Computed values

When the initial uptake of SiH4 with no inhibitor on adsorbate-free Si(100) with dimers buckled in a p(2×2) pattern relative to a-SiO2 (OH coverage 4.1 nm⁻²) (precursor at 10 Pa) is calculated with transition-state theory on HSE06-D3(BJ)//r2SCAN+rVV10 (no better than guessing on published processes) (remark: r2SCAN+rVV10 missed its lab check on sticking probabilities; first steps on ideal surfaces, not a film's selectivity; one patch of a glass that a learned potential made; the slab has a lower form; this approach missed its lab check on selectivity), the base-10 logarithm of the relative uptake rate on bare silicon versus SiO2 at 400 °C is 10.8, the base-10 logarithm of the relative uptake rate on bare silicon versus SiO2 at 500 °C is 9.4 and the base-10 logarithm of the relative uptake rate on bare silicon versus SiO2 at 600 °C is 7.6.